| formula | space group | case | method | remark | result |
|---|---|---|---|---|---|
| bare W(110) | - | HfI4 adsorbed on a full inhibitor layer of 3-hexyne (bound by hexyne → C6H9* + ½ H2; 3.4 per nm²), 1.48 nm² cell | transition-state theory on r2SCAN+rVV10 | not checked against measurements; with estimated vibrations | decadic logarithm of the molecular desorption rate constant in s⁻¹ at 150 °C 11.9 |
| Ru | P6₃/mmc | kink site along the close-packed step edges (alternately A and B) on the (0001) face, A/B step average, obtained from the unreconstructed kinked (1̄ 4 3̄ 25) surface with 8.3 Å terraces and a kink every 9.4 Å | LDA on rescaled PBEsol geometries | the same calculation in r2SCAN+rVV10 missed its lab check | kink energy 336 meV; estimated mean kink–kink distance for noninteracting thermal kinks at T = 25 °C 63000 nm; estimated mean kink–kink distance for noninteracting thermal kinks at T = 200 °C 500 nm; estimated mean kink–kink distance for noninteracting thermal kinks at T = 400 °C 44 nm |
| ZnInGaO₄ | R3m | Nb substitutional on Ga, atoms exchanged with reservoirs of the pure elements | rev-vdW-DF2 with HSE06 band edges | not checked against measurements | formation energy with the Fermi level at midgap -3.13 eV; favoured charge state with the Fermi energy at the middle of the band gap 2 e |
| amorphous oxide with a metal composition of In:Ga:Zn = 2:3:1 | - | O atom (neighbours Ga at 1.80 Å (which has 4 O), Ga at 1.98 Å (5 O), In at 2.16 Å (4 O); 3.56 Å from the defect) at an O vacancy (charge +1; the missing O was bonded to 1 In, 1 Ga and 1 Zn; nearest metals Ga at 1.7 Å, Zn at 2.0 Å, In at 2.1 Å, In at 3.2 Å and Zn at 3.5 Å) | r²SCAN | a learned potential made the glass; this form is never the stable one in HSE06 | spin-up minus spin-down s-electron count in the atomic PAW sphere 0.004 electrons; n_p↑ − n_p↓ within the atomic PAW sphere 0.046 electrons |
| gas-phase dissociative electron attachment e⁻ + ZrCpF → ZrF⁻ + Cp | - | - | r2SCAN-D4//ωB97X-D3(BJ) | not checked against measurements | thermochemical reaction threshold ΔE(0 K) 3.81 eV |
| CH₃C(CH)NCCH on the Co/Si-terminated (100) surface of CoSi | - | - | rev-vdW-DF2 | - | total net Bader charge summed over the adsorbate atoms -1.55 e; ΔΦ (after minus before adsorption) at one adsorbate per 1.17 nm² -0.49 eV; maximum harmonic vibrational wavenumber of the adsorbate 3049 cm-1 |
| anatase TiO2 with 1 P for Ti and 1 N for O in 8 formula units | - | lowest arrangement found, stress-free | HSE06 on r2SCAN+rVV10 geometries | the same calculation in r2SCAN+rVV10 missed its lab check; these methods wrongly put other TiO2 phases below rutile | relative energy (rutile = 0) -119.8 meV per formula unit |
| gaseous GeI4⁻ | - | doublet, anion of: germanium tetraiodide | ωB97X-D3(BJ) | - | zero-point energy 0.058 eV; lowest harmonic vibrational wavenumber 20 cm-1; highest ν_harm 224 cm-1 |